DFT results

r2SCAN meta-GGA gives SnGeSiO6 (P312) a calculated bandgap energy of 3.07 eV.
HSE06 hybrid DFT predicts that Rb3ScCr2Se6 (C2/m) has a calculated bandgap energy of 1.81 eV.